Ca8Nb7SbO24(O2)4 [P1] | r2SCAN | density ρ: 3.93 g/cm^3 | energy relative to competing phases: 76 meV/atom | atomisation energy per atom: 6.00 eV atom⁻¹